Computed values

Within HSE12s, PtAs (P-3m1, No. 164) is found to have an electronic DOS in a window of about ±0.4 eV centered on the Fermi energy of 0.337 states/eV per atom.

Within HSE, Pd2Au2Bi (P4/mbm) (remark: doubtful: it includes the strain energy of another functional's geometry) is found to have a ΔE_f of -0.16 eV/atom.

A sheet of Li2TeCl6 (P-31m, No. 162) (2 layers thick) was studied in HSE06+D3, where its calculated band gap equals 3.75 eV.

Within GGA-PBEsol, a neutral Cu vacancy (site 1 of 2) in SrCu (Pnma) (32-atom cell, Cu-rich) is found to have an energy of formation of 0.34 eV.

Within r²SCAN, Mg4In4Ga (Cm) is found to have a ΔE_f of -0.07 eV/atom.

Within WC, Pt on the Cu site in AuCuSi (F-43m, No. 216) (1/8 substitution) is found to have an electronic DOS in a window of about ±0.4 eV centered on the Fermi energy of 0.376 states/eV per atom.

Within r²SCAN, a neutral Pd-on-Pt antisite defect (site 1 of 2) in Pt4Pd5In4 (P-1, No. 2) (26-atom simulation cell, with respect to the elemental phases) is found to have an energy of formation of -0.17 eV.

Within r²SCAN, the (010) surface of Bi2InSbTe6 (Imm2, No. 44) (film 9.5 angstroms in thickness) (remark: doubtful: it includes the strain energy of another functional's geometry) is found to have a surface energy of 0.19 J m-2.